phonons alone in r²SCAN, at 300 K predicts that KBa4Zn2Al3Bi (space group P3m1) has an electronic mean free path ℓ at room temperature of 12.3 nm.